crystal	symmetry	system	theory	computed band gap [eV]
(100) YNbSn surface	P4/nmm	4.2 Å thick	PBEsol	0.0
Pd13Si2	P-1	-	HSE06	0.0
PdAuSb2	-	(10-10)-oriented film, ~15 Å thick, outermost Sb replaced by Sn	HSE06	0.0
TiPdP	Pnma	(001) surface, 10.9 Å film	MS-B86bl	0.0
(10-10) Ni2Cu3Al3 surface	P-62m	5.6 Å thick	HSEsol	0.0
(110) B2PAs surface	I-42d	8.2 Å thick	PBEsol+D3(BJ)	0.5
(100) CoAuCu4Sn6 surface	C2/m	18.7 Å thick	PBEsol	0.0
RbLiZnTeS	C222_1	-	r2SCAN	2.5